Q: What does r2SCAN+U give for HfIn₂MnO₆ in R3, #146?
A: The manganese 3d occupation number per atom is 5.2, the manganese 3d band centre (filled states only, valence band top at zero) is -2.07 eV, the indium 5s occupation number per atom is 0.5, the indium 5s band centre (filled states only, valence band top at zero) is -5.89 eV, the indium 5p occupation number per atom is 0.7 and the indium 5p band centre (filled states only, valence band top at zero) is -4.24 eV.

Q: What does DFT-r2SCAN give for Al₃GeV₁₂ in Pmmm, #47?
A: The vanadium 3d occupation number per atom is 4.0, the band center ε_3d − EF of occupied V states is -1.49 eV, the aluminum 3p occupation number per atom is 2.6, the band center ε_3p − EF of occupied Al states is -2.65 eV, the germanium 4s occupation number per atom is 1.4 and the band center ε_4s − EF of occupied Ge states is -9.63 eV.